α-quartz SiO2 (No. 154), F_i-S_O, 0 charge state, S = 1/2, symmetry close to C1 by DD-PBE0 on HSE06 geometries -> summed spin population Σρ(F) 0.00 electrons, summed spin population Σρ(O) 0.14 electrons, summed spin population Σρ(S) 0.85 electrons, summed spin population Σρ(Si) 0.01 electrons